Q: What does DFT (PBEsol) give for rhombohedral cadmium magnesium selenide (Cd3MgSe4) (R3m, No. 160)?
A: The mean atomic volume is 27.6 A^3/atom.

Task: estimate the HSE06 hybrid DFT result for rhombohedral MnCaSi2O6 (R-3, No. 148) (uniaxially strained by -3% along [11-20]).
Answer: lowest optical-branch frequency at the BZ center (negative for an imaginary mode) 130.4 cm⁻¹

Task: estimate the r2SCAN meta-GGA result for KYTe2 (R3m).
Answer: formation enthalpy -1.66 eV atom⁻¹

Task: estimate the DFT (PBEsol) result for Ga2SbBi (P-4m2) (on the lattice of In2SbBi).
Answer: calculated band gap 0.00 eV

Q: What does DFT (PBEsol) give for L12 Ni3Cr (remark: without LO-TO splitting)?
A: The highest optical phonon frequency at Γ is 288 cm⁻¹.

Task: estimate the DFT-LDA result for trigonal lithium barium strontium arsenide (Li2BaSrAs2) (P-3m1, No. 164).
Answer: calculated band gap 0.83 eV

Task: estimate the DFT-LDA result for tetragonal cesium zinc fluoride (Cs2ZnF5) (P4/mmm, No. 123) (-1% (001) biaxial strain).
Answer: mean atomic volume 18.6 A^3/atom

Task: estimate the HSE06+D3(BJ) result for monoclinic GaIn3Se2S2 (Cm, No. 8).
Answer: formation enthalpy -0.65 eV atom⁻¹

Task: estimate the vdW-DF3-opt1 result for tetragonal tin lead silicide (Sn2PbSi5) (P-42m, No. 111).
Answer: mean atomic volume 25.8 A^3/atom

Task: estimate the r2SCAN meta-GGA result for trigonal W-Nb-Al compound WNbAl10 (P312, No. 149).
Answer: mean atomic volume 15.5 A^3/atom

Q: What does r2SCAN meta-GGA give for trigonal yttrium titanium nitride (YTi2N3) (P-3m1, No. 164) (at the lattice parameters of YZr2N3)?
A: The mean density of states in a window of roughly ±0.2 eV centred on E_F is 0.402 states/eV per atom, the Drude plasma energy ħω_p averaged over directions is 3.950 eV, the unscreened plasma energy in the basal plane is 4.448 eV, the bare c-axis plasma frequency ω_p,c is 2.689 eV, the direction-averaged resistivity scaling figure of merit (ρ_0λ) is 15.21 10⁻¹⁶ Ω m² and the (ρλ)_ab is 12.04 10⁻¹⁶ Ω m².

Q: What does vdW-DF3-opt2 give for orthorhombic indium gallium arsenide (InGa3As4) (Pmm2, No. 25) (+1% (010) biaxial strain)?
A: The energy difference ΔE with respect to the unstrained lattice is 1.824 meV per atom and the mean biaxial stress (tension positive) is 1.200 GPa.